DFT results

One CO2 molecule in a-GeSe2 was studied in transition-state theory on PBE0-D3(BJ) on r²SCAN+rVV10 geometries (remark: not checked against measurements; a learned potential made the glass; may hold only below about 10^5 Pa; uncertain by an order of magnitude or more; a real film may be far more permeable; in some cells counted from a lower form of the glass, or the top is approximate, as no saddle converged), where its log₁₀[P/(mol m⁻¹ s⁻¹ Pa⁻¹)] for the dilute gas at 25 °C, 5-cell median equals -22.3.
Within transition-state theory on r²SCAN+rVV10, one NH3 molecule in a-GeS2 (bottleneck of one cell, d(center–nearest atom) = 2.23 Å in the unperturbed host, guest–host d_min = 2.23 Å for N···Ge) (remark: not checked against measurements; a learned potential made the glass; may hold only below about 10^-7 Pa; a lower path may be missing; uncertain by an order of magnitude or more; a real film may be far more permeable) is found to have a decimal logarithm of the permeability P (mol m⁻¹ s⁻¹ Pa⁻¹) of that simulation cell in the dilute-gas limit at 25 °C of -15.7.
Within transition-state theory on r²SCAN+rVV10, one triplet O2 molecule in amorphous TiSi2O6 (at one cell's bottleneck, in a ring of 1 Ti, 7 Si and 8 O atoms, centred 1.69 Å from the nearest atom of the undisturbed glass, closest contact O to O 2.51 Å) (remark: not checked against measurements; a learned potential made the glass; the search can miss sites where the gas takes an electron or reacts; uncertain by an order of magnitude or more; a real film may be far more permeable) is found to have a decimal logarithm of the permeability P (mol m⁻¹ s⁻¹ Pa⁻¹) of that simulation cell in the dilute-gas limit at 25 °C of -26.3, a decimal logarithm of the permeability P (mol m⁻¹ s⁻¹ Pa⁻¹) of that simulation cell in the dilute-gas limit at 200 °C of -22.3, a decimal logarithm of the permeability P (mol m⁻¹ s⁻¹ Pa⁻¹) of that simulation cell in the dilute-gas limit at 400 °C of -20.2 and a decimal logarithm of the permeability P (mol m⁻¹ s⁻¹ Pa⁻¹) of that simulation cell in the dilute-gas limit at 900 °C of -18.0.
One N2 molecule in borosilicate glass with an atomic ratio B:Si = 4:15 (modeled as Si30B8O72) (at one cell's bottleneck, in a ring of 9 Si, 1 B and 10 O atoms, centred 1.98 Å from the nearest atom of the undisturbed glass, closest contact N to B 2.50 Å) was studied in transition-state theory on r²SCAN+rVV10 (remark: not checked against measurements; the glass is a bond-switching model; uncertain by an order of magnitude or more; a real film may be far more permeable), where its decimal logarithm of the permeability P (mol m⁻¹ s⁻¹ Pa⁻¹) of that simulation cell in the dilute-gas limit at 200 °C equals -22.0, its decimal logarithm of the permeability P (mol m⁻¹ s⁻¹ Pa⁻¹) of that simulation cell in the dilute-gas limit at 400 °C equals -19.6 and its decimal logarithm of the permeability P (mol m⁻¹ s⁻¹ Pa⁻¹) of that simulation cell in the dilute-gas limit at 900 °C equals -17.2.
Within transition-state theory on PBE0-D3(BJ) on r²SCAN+rVV10 geometries, one He atom in a-As2Se3 (remark: not checked against measurements; a learned potential made the glass; uncertain by an order of magnitude or more; a real film may be far more permeable; in some cells a lower path may be missing, or the top is approximate, as no saddle converged) is found to have a log₁₀[P/(mol m⁻¹ s⁻¹ Pa⁻¹)] for the dilute gas at 25 °C, 5-cell median of -20.7, a log₁₀[P/(mol m⁻¹ s⁻¹ Pa⁻¹)] for the dilute gas at 200 °C, 5-cell median of -17.9 and a log₁₀[P/(mol m⁻¹ s⁻¹ Pa⁻¹)] for the dilute gas at 400 °C, 5-cell median of -16.5.
Within transition-state theory on PBE0-D3(BJ) on r²SCAN+rVV10 geometries, one HF molecule in amorphous SiOₓ with x = 1.75 (modelled as Si40O70) (remark: not checked against measurements; the glass is a bond-switching model; may hold only below about 10^3 Pa; uncertain by an order of magnitude or more; a real film may be far more permeable; in some cells one of the path's saddles is unconfirmed, so the barrier may be too low) is found to have a log₁₀[P/(mol m⁻¹ s⁻¹ Pa⁻¹)] for the dilute gas at 25 °C, 5-cell median of -19.5.
Within transition-state theory on PBE0-D3(BJ) on r²SCAN+rVV10 geometries, one NH3 molecule in amorphous GeO2 (remark: not checked against measurements; a learned potential made the glass; may hold only below about 10^-8 Pa; uncertain by an order of magnitude or more; a real film may be far more permeable; in some cells a lower path may be missing, or one of the path's saddles is unconfirmed, so the barrier may be too low) is found to have a log₁₀[P/(mol m⁻¹ s⁻¹ Pa⁻¹)] for the dilute gas at 25 °C, 5-cell median of -21.7.
One Ne atom in a-Y2Si2O7 (at one cell's bottleneck, in a ring of 2 Y, 2 Si and 4 O atoms, centred 1.53 Å from the nearest atom of the undisturbed glass, closest contact Ne to O 2.32 Å) was studied in transition-state theory on r²SCAN+rVV10 (remark: not checked against measurements; a learned potential made the glass; bonds of the glass change; uncertain by an order of magnitude or more; a real film may be far more permeable), where its decimal logarithm of the permeability P (mol m⁻¹ s⁻¹ Pa⁻¹) of that simulation cell in the dilute-gas limit at 25 °C equals -48.9, its decimal logarithm of the permeability P (mol m⁻¹ s⁻¹ Pa⁻¹) of that simulation cell in the dilute-gas limit at 200 °C equals -35.9, its decimal logarithm of the permeability P (mol m⁻¹ s⁻¹ Pa⁻¹) of that simulation cell in the dilute-gas limit at 400 °C equals -29.4 and its decimal logarithm of the permeability P (mol m⁻¹ s⁻¹ Pa⁻¹) of that simulation cell in the dilute-gas limit at 900 °C equals -22.7.
Within transition-state theory on PBE0-D3(BJ) on r²SCAN+rVV10 geometries, one N2 molecule in a-La2Si2O7 (remark: not checked against measurements; a learned potential made the glass; uncertain by an order of magnitude or more; a real film may be far more permeable; in some cells a lower path may be missing, or what the saddle joins is unconfirmed, or the top is approximate, as no saddle converged, or the barrier is only a lower bound for its path, or one of the path's saddles is unconfirmed, so the barrier may be too low) is found to have a log₁₀[P/(mol m⁻¹ s⁻¹ Pa⁻¹)] for the dilute gas at 25 °C, 5-cell median of -57.4, a log₁₀[P/(mol m⁻¹ s⁻¹ Pa⁻¹)] for the dilute gas at 200 °C, 5-cell median of -41.9, a log₁₀[P/(mol m⁻¹ s⁻¹ Pa⁻¹)] for the dilute gas at 400 °C, 5-cell median of -34.0 and a log₁₀[P/(mol m⁻¹ s⁻¹ Pa⁻¹)] for the dilute gas at 900 °C, 5-cell median of -26.0.
Within transition-state theory on r²SCAN+rVV10, one Ar atom in amorphous Ta3N5 (at one cell's bottleneck, in a ring of 5 Ta and 5 N atoms, centred 1.68 Å from the nearest atom of the undisturbed glass, closest contact Ar to N 2.50 Å) (remark: not checked against measurements; a learned potential made the glass; bonds of the glass change; a lower path may be missing; uncertain by an order of magnitude or more; a real film may be far more permeable) is found to have a decimal logarithm of the permeability P (mol m⁻¹ s⁻¹ Pa⁻¹) of that simulation cell in the dilute-gas limit at 25 °C of -96.2, a decimal logarithm of the permeability P (mol m⁻¹ s⁻¹ Pa⁻¹) of that simulation cell in the dilute-gas limit at 200 °C of -66.0 and a decimal logarithm of the permeability P (mol m⁻¹ s⁻¹ Pa⁻¹) of that simulation cell in the dilute-gas limit at 400 °C of -50.7.
Within transition-state theory on rev-vdW-DF2 on r²SCAN+rVV10 geometries, one NO molecule in Si22C22O33H66 model of organosilicate glass (SiCOH) with a methyl-to-silicon ratio of 1 (remark: not checked against measurements; the glass is a bond-switching model; the search can miss sites where the gas takes an electron or reacts; uncertain by an order of magnitude or more; a real film may be far more permeable; in some cells the gas only turns or shifts at the saddle, or the barrier is only a lower bound for its path, or a lower path may be missing, or what the saddle joins is unconfirmed, or the top is approximate, as no saddle converged, or one of the path's saddles is unconfirmed, so the barrier may be too low) is found to have a log₁₀[P/(mol m⁻¹ s⁻¹ Pa⁻¹)] for the dilute gas at 25 °C, 5-cell median of -17.9, a log₁₀[P/(mol m⁻¹ s⁻¹ Pa⁻¹)] for the dilute gas at 200 °C, 5-cell median of -16.8 and a log₁₀[P/(mol m⁻¹ s⁻¹ Pa⁻¹)] for the dilute gas at 400 °C, 5-cell median of -16.1.
Within transition-state theory on r²SCAN+rVV10, one He atom in a-GeSe (at one cell's bottleneck, in a ring of 11 Ge and 8 Se atoms, centred 2.29 Å from the nearest atom of the undisturbed glass, closest contact He to Ge 2.53 Å) (remark: not checked against measurements; a learned potential made the glass; uncertain by an order of magnitude or more; a real film may be far more permeable) is found to have a decimal logarithm of the permeability P (mol m⁻¹ s⁻¹ Pa⁻¹) of that simulation cell in the dilute-gas limit at 25 °C of -26.3, a decimal logarithm of the permeability P (mol m⁻¹ s⁻¹ Pa⁻¹) of that simulation cell in the dilute-gas limit at 200 °C of -21.5 and a decimal logarithm of the permeability P (mol m⁻¹ s⁻¹ Pa⁻¹) of that simulation cell in the dilute-gas limit at 400 °C of -19.1.
Within transition-state theory on r²SCAN+rVV10, one Ar atom in a-MgSiO3 (at one cell's bottleneck, in a ring of 3 Mg, 3 Si and 6 O atoms, centred 1.05 Å from the nearest atom of the undisturbed glass, closest contact Ar to Mg 2.29 Å) (remark: not checked against measurements; a learned potential made the glass; bonds of the glass change; a lower path may be missing; uncertain by an order of magnitude or more; a real film may be far more permeable) is found to have a decimal logarithm of the permeability P (mol m⁻¹ s⁻¹ Pa⁻¹) of that simulation cell in the dilute-gas limit at 25 °C of -79.4, a decimal logarithm of the permeability P (mol m⁻¹ s⁻¹ Pa⁻¹) of that simulation cell in the dilute-gas limit at 200 °C of -55.4, a decimal logarithm of the permeability P (mol m⁻¹ s⁻¹ Pa⁻¹) of that simulation cell in the dilute-gas limit at 400 °C of -43.2 and a decimal logarithm of the permeability P (mol m⁻¹ s⁻¹ Pa⁻¹) of that simulation cell in the dilute-gas limit at 900 °C of -30.9.
One triplet O2 molecule in a-Al3O3N was studied in transition-state theory on rev-vdW-DF2 on r²SCAN+rVV10 geometries (remark: not checked against measurements; a learned potential made the glass; the search can miss sites where the gas takes an electron or reacts; for the intact gas, which may also react with the glass; may be too low, as a cell with no path isn't counted; uncertain by an order of magnitude or more; a real film may be far more permeable; in some cells the gas reacts beyond the saddle, or the gas is partly an ion, which semilocal DFT favours, or some of the gas's spin passes to the glass, or the barrier is only a lower bound for its path, or a lower path may be missing), where its log₁₀[P/(mol m⁻¹ s⁻¹ Pa⁻¹)] for the dilute gas at 25 °C, 4-cell median equals -91.3, its log₁₀[P/(mol m⁻¹ s⁻¹ Pa⁻¹)] for the dilute gas at 200 °C, 4-cell median equals -63.5 and its log₁₀[P/(mol m⁻¹ s⁻¹ Pa⁻¹)] for the dilute gas at 400 °C, 4-cell median equals -49.3.
One Kr atom in amorphous Ga2O3 (at one cell's bottleneck, in a ring of 6 Ga and 6 O atoms, centred 1.69 Å from the nearest atom of the undisturbed glass, closest contact Kr to O 2.55 Å) was studied in transition-state theory on r²SCAN+rVV10 (remark: not checked against measurements; a learned potential made the glass; bonds of the glass change; uncertain by an order of magnitude or more; a real film may be far more permeable), where its decimal logarithm of the permeability P (mol m⁻¹ s⁻¹ Pa⁻¹) of that simulation cell in the dilute-gas limit at 25 °C equals -91.8, its decimal logarithm of the permeability P (mol m⁻¹ s⁻¹ Pa⁻¹) of that simulation cell in the dilute-gas limit at 200 °C equals -63.3 and its decimal logarithm of the permeability P (mol m⁻¹ s⁻¹ Pa⁻¹) of that simulation cell in the dilute-gas limit at 400 °C equals -48.8.
One H2 molecule in amorphous LaAlO3 was studied in transition-state theory on r²SCAN+rVV10 (remark: not checked against measurements; a learned potential made the glass; for the intact gas, which may also react with the glass; uncertain by an order of magnitude or more; a real film may be far more permeable; in some cells the gas reacts beyond the saddle, or a lower path may be missing), where its log₁₀[P/(mol m⁻¹ s⁻¹ Pa⁻¹)] for the dilute gas at 25 °C, 5-cell median equals -38.3, its log₁₀[P/(mol m⁻¹ s⁻¹ Pa⁻¹)] for the dilute gas at 200 °C, 5-cell median equals -29.2 and its log₁₀[P/(mol m⁻¹ s⁻¹ Pa⁻¹)] for the dilute gas at 400 °C, 5-cell median equals -24.7.